Calculated properties

r2SCAN run on CoGe2Si2 in P4bm finished: formation enthalpy = 0.03 eV/atom
r2SCAN run on In14WN16 in Pmn2_1 finished: formation enthalpy = -0.11 eV/atom
r2SCAN+rVV10 run on HgMo2Te4 in P-3m1 finished: formation enthalpy = -0.24 eV/atom
HSE06 run on SrMg5N4 in P-3m1 finished: formation enthalpy = -0.66 eV/atom
r2SCAN run on RbNbTeO6 in Ima2 finished: formation enthalpy = -2.06 eV/atom
r2SCAN run on CeMnGe in P4/nmm finished: formation enthalpy = -0.65 eV/atom
r2SCAN run on FeNi15Cu4 in P2_1/m finished: formation enthalpy = 0.02 eV/atom
r2SCAN run on CdAl3PbAs5 in P1 finished: formation enthalpy = -0.38 eV/atom
r2SCAN run on FeIr2Zn in P-6m2 finished: formation enthalpy = -0.16 eV/atom
r2SCAN run on PbAs2O6 in P63/mcm finished: formation enthalpy = -1.39 eV/atom
rev-vdW-DF2 run on Sb2AsI9Br6Cl18 in P-1 finished: formation enthalpy = -0.42 eV/atom
r2SCAN+rVV10 run on Zn26SnTe27 in Cm finished: formation enthalpy = -0.50 eV/atom
r2SCAN run on Ca2CuSi3 in P6/mmm finished: formation enthalpy = -0.56 eV/atom
r2SCAN+rVV10 run on Be in P6_3/mmc finished: formation enthalpy = 0.03 eV/atom
r2SCAN run on Ba2BiAlO6 in R-3m finished: formation enthalpy = -2.42 eV/atom
r2SCAN run on Cd3BeS8 in R3 finished: formation enthalpy = -0.47 eV/atom
r2SCAN run on CaGe3Se6 in R3 finished: formation enthalpy = -0.62 eV/atom
r2SCAN+rVV10 run on cooperite (PtS) finished: formation enthalpy = -0.53 eV/atom [experimental value: formation enthalpy = -83.1 kJ/mol, or -0.431 eV/atom (cooperite (B17), 298 K)]
r2SCAN+rVV10 run on Pt3Te in I4/mmm finished: formation enthalpy = -0.11 eV/atom
r2SCAN+rVV10 run on Pd9Se in P4/nmm finished: formation enthalpy = -0.06 eV/atom
r2SCAN+rVV10 run on CsLi2Sb in P-3m1 finished: formation enthalpy = -0.63 eV/atom
r2SCAN run on Ca2MgN2 in Cmc2_1 finished: formation enthalpy = -0.91 eV/atom
HSEsol run on ordered BeSe0.5S0.5 in P6_3mc finished: formation enthalpy = -1.07 eV/atom
r2SCAN run on MgBe2H6 in Ibam finished: formation enthalpy = -0.13 eV/atom